Computed values

WHfSTe3 [P3m1, trigonal], In_Hf, sublattice concentration 1/4 by optB88-vdW → substitution energy 3.0 eV
Zr2TiSe6 [C2/m, monoclinic] by rev-vdW-DF2 → formation energy -1.3 eV/atom